Computed values

We ran r²SCAN+rVV10 on a neutral Sn atom on Si's site in Si(001)-(2×1):H at +1.5% in-plane strain (calculated in a cell of 2.44 square nanometers) (remark: this method missed its lab check) and found that its segregation energy from the ninth atomic layer to the sixth atomic layer (negative if favourable) is -0.01 eV.

We ran r²SCAN+rVV10 on a neutral Ge atom on Si's site in clean silicon (001) surface with a 2×1 reconstruction (cell cross-section 2.36 nm² parallel to the surface) (remark: this method missed its lab check) and found that its ΔE(9→6), negative when favorable is 0.00 eV.

We ran HSE06-D3(BJ)//r²SCAN+rVV10 on a neutral C atom on Si's site in H-terminated Si(001)-(2×1) under +1.5% biaxial strain (cell cross-section 2.44 nm² parallel to the surface) (remark: r2SCAN+rVV10 missed its lab check) and found that its ΔE(9→6), negative when favorable is -0.03 eV.

When a neutral Sb atom on Si's site in H-covered Si(001)-2×1, strained by −3.0% in its plane (2.22 nm² cell) is calculated with HSE06-D3(BJ)//r²SCAN+rVV10 (remark: r2SCAN+rVV10 missed its lab check; a state is metallic, and so sensitive to the k-mesh; its electronic state is in doubt), the segregation energy from the ninth atomic layer to the sixth atomic layer (negative if favourable) is 0.01 eV and the segregation energy from the ninth atomic layer to the top atomic layer, with that site's H gone to the gas as ½ H2 (negative if favourable) is -1.26 eV.

When a neutral As atom on Si's site in H-terminated Si(001)-(2×1) under +3.0% biaxial strain (cell cross-section 2.51 nm² parallel to the surface) is calculated with r²SCAN+rVV10 (remark: this method missed its lab check), the ΔE(9→6), negative when favorable is -0.02 eV and the segregation energy from the ninth atomic layer to the top atomic layer, with that site's H gone to the gas as ½ H2 (negative if favourable) is -0.63 eV.